We ran DFT (PBE) on Nb$_2$Ta$_2$AsP$_3$ in Cm (m/n superlattice, m = 1, n = 1) and found that its mean bond length at the Nb site for 6-fold coordination is 2.566 Å and its mean bond length at the Ta site for 6-fold coordination is 2.565 Å.